1. reaction Ni(tmeda)Cl* + Al(CH3)3Cl* → Ni(tmeda)(CH3)Cl* + Al(CH3)2Cl* on Al-terminated NiAl(100), tmeda: tetramethylethylenediamine: RPBE//rev-vdW-DF2 (remark: a bond is so stretched that an adsorbate may be little more than its pieces; close to its periodic image, so may depend on the cell's size; the barrier may be far too high, as the path may not begin at the reactant's lowest pose; only an estimate, as no saddle converged) activation barrier from reactants adsorbed at infinite separation 1.06 eV
2. cubic yttrium oxide (Ia-3), H–Zr defect pair (Hᵢ–Zr_Y), charge -1, spin 1/2, on the Y site with 6 O at a mean 2.28 Å, about C1 symmetry, nucleus: Y with 6 O at 2.25 to 2.36 Å, 3.78 Å from the atom with the most spin: DD-PBE0 on HSE06 geometries (remark: hardly checked against measurements for such a metal; the isotropic part lacks core polarization) isotropic part of the ⁸⁹Y hyperfine tensor -2.62 MHz, anisotropic ⁸⁹Y hyperfine parameter b (A∥ = a + 2b) -1.38 MHz